DFT results

DFT-PBEsol run on H diffusion along the Σ5 (001) twist grain boundary in bcc Mo (remark: the same calculation in r2SCAN missed its lab check) finished: energy penalty for substitutional occupancy by H relative to its most stable state there = 1.58 eV, relative stability of the H interstitial (energy above the lowest-energy H state there) = 0.00 eV